## orthorhombic SrScGa2 (Amm2, orthorhombic)
PBEsol results
frequency of the lowest Γ-point optical mode (negative values denote imaginary frequencies): 91.43 cm-1

## tetragonal MgNi2B2 (I4/mmm, tetragonal)
PBEsol results
mean density of states in a window of roughly ±0.2 eV centred on E_F: 0.536 states/eV per atom
G_VRH: 91.29 GPa
Hill-averaged Young's modulus: 237.0 GPa
second-order elastic constant C11: 273.0 GPa
second-order elastic constant C12: 166.7 GPa
second-order elastic constant C13: 137.8 GPa

## hexagonal AlB2N3 (P6_3mc, hexagonal), -1.5% biaxial strain in (0001), no Poisson relaxation
r²SCAN results
E_strain: 8.389 meV per atom
average in-plane stress (σ_xx + σ_yy)/2 (tensile > 0): -11.83 GPa

## rhombohedral GeSbTe3 (R3m, rhombohedral), under uniaxial strain of -2.4% in the [1-100] direction, other dimensions fixed
r²SCAN results
calculated band gap: 0.00 eV

## tetragonal Hf2Pd (I4/mmm, tetragonal)
LAK results
calculated band gap: 0.00 eV

## trigonal ordered In0.25Ga0.75Te0.5S0.5 (P3m1, trigonal), sheared by +2.25% between the [1-100] and [11-20] axes
rVV10 results
E_strain: 0.873 meV per atom
shear stress σ_s: 0.488 GPa

## tetragonal NbCu (P4/mmm, tetragonal)
AM05 results
frequency of the lowest Γ-point optical mode (negative values denote imaginary frequencies): 183.0 cm-1

## Zr4C2SbP (P-6m2)
HSE06 results
ΔE_f: -1.11 eV per atom